Calculated properties

According to PBE, Bi2O2Te in I4/mmm has a D(E) averaged from about 0.2 eV below to about 0.2 eV above EF of 0.048 states/eV per atom, a Voigt–Reuss–Hill shear modulus of 32.08 GPa, an aggregate Young's modulus Y (VRH) of 83.64 GPa, a C11 of 132.2 GPa, a C12 of 65.41 GPa and a C13 of 41.69 GPa.
At the PBE level, ZrFeH2 in Cmmm shows a D(E) averaged from about 0.2 eV below to about 0.2 eV above EF of 0.606 states/eV per atom, a spin polarization near the Fermi level of -13.72 % and a maximum atom-resolved spin moment of 0.505 Bohr magnetons.